Calculated properties

(001) GaPdBa surface (No. 198), 10.2 Å film by HSE12 → workfunction 2.78 eV
Au8Ni4Ca (No. 12), neutral point defect Ca_Ni, 26-atom cell, from the pure elements by MACE-MPA-0 (machine-learned potential) → E_form -0.31 eV
Cs4SeSO6 (No. 156) by HSE (remark: doubtful) → hole effective mass (harmonic mean over directions) 3.718 m₀
Hf2Ti2BiSb (I4mm), (100) surface, 4.0 Å film by HSE → workfunction 3.62 eV
Zn3Cd2Mg2O7 (No. 160), neutral point defect Zn_Mg (site 2 of 2), 42-atom cell by DD-RSH-CAM → computed largest energy gap near the Fermi level 2.907 eV, computed gap between the highest occupied and lowest unoccupied levels 2.907 eV
(11-20) MoZnN2 surface (No. 186), 5.8 Å film by HSEsol → computed bandgap 0.50 eV
(001) NiCa2 surface (No. 63), 6.0 Å film by HISS → computed bandgap 0.00 eV
(11-20) NiPtHf2Si2 surface (No. 160), 6.3 Å film by DFT-LDA → workfunction 4.40 eV
(001) NbTl2CsTe4 surface (No. 121), 4.5 Å film by GGA-PBEsol → computed bandgap 1.86 eV
Nb5Si3 (No. 193), point defect Na_Nb (8-fold site), 1 in 20 by rev-vdW-DF2 (remark: doubtful: it includes the strain energy of another functional's geometry) → energy of substitution 2.93 eV
RbO4Br (No. 62) by r²SCAN (remark: doubtful) → hole effective mass (harmonic mean over directions) 5.341 m₀
YLaTe2O2 (No. 41) by DFT-LDA → density of states N(E) averaged over approximately E_F ± 0.4 eV 0.225 states/eV per atom
CoPt4 (I4/mmm), Cu substituting for Co, 1 in 5 by r²SCAN → unit cell dimension a 2.732 Å, c-axis lattice parameter 19.50 Å, ⟨d⟩ from the doped site to its 12 NNs 2.682 Å, relative change in mean atomic volume 0.129 %
(001) IrTaSi surface (No. 62), 10.9 Å film by HSE → workfunction 4.58 eV
YSc2N3 (P4/nmm) by HSE → computed minimum vertical band gap 0.977 eV
BaPtGa3 (I4mm) by optB88-vdW (remark: doubtful: it includes the strain energy of another functional's geometry) → E_form -0.68 eV/atom
Ti4NiAl7 (Immm), neutral Ti vacancy (next to 10 Al and 2 Ti), 36-atom cell by r²SCAN → mean outward displacement of first-shell atoms from the defect site -0.026 Å, max. displacement of host atoms 0.168 Å
CuPt3 (No. 123) by r²SCAN → unit cell dimension a 2.738 Å, c-axis lattice parameter 7.677 Å, D_calc 18.71 g/cm3, ⟨d_NN⟩ 2.669 Å, shortest interatomic distance 2.646 Å
Rb2SrSnTe4 (I-42m), (001) surface, 15.9 Å film by PBEsol+D3(BJ) → electron affinity χ 3.97 eV
CaSnO3 (R-3), (10-11) surface, 13.6 Å film by r²SCAN+rVV10+SOC → specific surface energy 1.64 J/m^2
K2CdGeO4 (I-4), (100) surface, 8.8 Å film by SevenNet-0 (machine-learned potential) → specific surface energy 0.48 J/m^2
ReTe2, neutral point defect V_Te (site 3 of 4) in a sheet, 36-atom cell, Te-rich by r²SCAN+SOC (remark: doubtful: it includes the strain energy of another functional's geometry) → E_form 2.31 eV
CuAg4Al4 (I4/mmm) by PET-OMat-S (machine-learned potential) → elastic tensor component C44 26.73 GPa, highest zone-center phonon frequency of the computed cell 266.4 cm-1, E_mix (ref. Cu5Al4 and Ag5Al4, both I4/mmm) 35.77 meV atom⁻¹, ν_VRH 0.378, v_L (polycrystal) 4.210 km s⁻¹, polycrystalline transverse sound velocity 1.868 km s⁻¹
Sc4ZrPd5 (P4/mmm), (110) surface, 4.6 Å film by r²SCAN → specific surface energy 1.25 J/m^2